First-principles data

- Nb2V3Al (R-3m), neutral aluminum-on-niobium antisite, pure-element reservoirs, 24-atom supercell: LDA (remark: doubtful: it includes the strain energy of another functional's geometry) formation enthalpy 0.43 eV
- Ca2Rh3Ni (R-3m), neutral carbon in an interstitial position, pure-element reservoirs, 24-atom supercell: MACE-MPA-0 (machine-learned potential) (remark: doubtful: the cell, or its vacuum, may be too small for this result) formation enthalpy 0.54 eV
- In2Ga2PAs3 (Pm), neutral As-on-In antisite (site 2 of 4), 32-atom cell, from the pure elements: HSE06 (remark: doubtful: it includes the strain energy of another functional's geometry) formation enthalpy 2.16 eV
- La2Ni4InGa3 (P-4m2), neutral La interstitial, 30-atom cell, from the pure elements: HSE06 (remark: doubtful: it includes the strain energy of another functional's geometry) formation enthalpy 2.38 eV
- CuGa4AlTe8 (P-42m), neutral copper-on-gallium antisite, pure-element reservoirs, 28-atom supercell: LDA (remark: doubtful: it includes the strain energy of another functional's geometry) formation enthalpy 1.42 eV
- LiMgCl2Br (P21/m), neutral lithium vacancy defect, pure-element reservoirs, 30-atom supercell: HSE06 (remark: doubtful: it includes the strain energy of another functional's geometry) formation enthalpy 5.12 eV
- In6Se3S2 (C2/m), neutral Se vacancy (6-fold site), 33-atom cell, from the pure elements: PBEsol formation enthalpy 1.82 eV
- KAuI4 (P21/c), neutral K vacancy, 24-atom cell, from the pure elements: r²SCAN+rVV10 (remark: doubtful: it includes the strain energy of another functional's geometry) formation enthalpy 4.33 eV
- Cd5Zn3Se8 (Cm), neutral cadmium vacancy defect (site 4 of 5), pure-element reservoirs, 32-atom supercell: PET-OMAD-S+D3(BJ) (machine-learned potential) formation enthalpy 2.86 eV
- NbPt12Zn3 (P4/mmm), neutral zinc vacancy defect (site 2 of 2), pure-element reservoirs, 32-atom supercell: PBEsol formation enthalpy 2.33 eV
- CaY2HfAs4 (P2/m), neutral yttrium vacancy defect (site 1 of 2), pure-element reservoirs, 32-atom supercell: AM05 (remark: doubtful: it includes the strain energy of another functional's geometry) formation enthalpy 5.48 eV
- La3HfSb5 (P63/mcm), neutral antimony vacancy defect (7-fold site), pure-element reservoirs, 36-atom supercell: HSE06 (remark: doubtful: it includes the strain energy of another functional's geometry) formation enthalpy 1.97 eV
- AlSb (P42/mnm), neutral Al vacancy, 32-atom cell, Al-rich: HSE06 (remark: doubtful: it includes the strain energy of another functional's geometry) formation enthalpy 3.50 eV
- RbMnCl2Br (I4/mcm), neutral manganese vacancy defect, pure-element reservoirs, 40-atom supercell: MACE-MPA-0 (machine-learned potential) formation enthalpy 0.87 eV
- HgZn5Se6 (P1), neutral selenium vacancy defect (site 3 of 6), pure-element reservoirs, 24-atom supercell: PBEsol formation enthalpy 1.69 eV
- Sr3Bi2 (R-3c), neutral xenon in an interstitial position, 30-atom supercell, Bi-rich conditions: MACE-MPA-0 (machine-learned potential) formation enthalpy -0.41 eV